First-principles data

- fluorinated anatase TiO2(101), with 5.2 terminal F and 5.2 bridging F per nm², etch step *TiF2 + *O + HF(g) + H2O(g) → *TiF2-F + *O-H + H2O(g), where F is shared with Ti (HF splitting its H-F bond over TiF2 and O, with H2O as the proton's relay), 1.16 nm² cell: ωB97M-V//r2SCAN+rVV10 (remark: not checked against measurements; the product is barely a minimum) E(adsorbed products) − E(separated reactants) -0.03 eV, product desorption energy 0.63 eV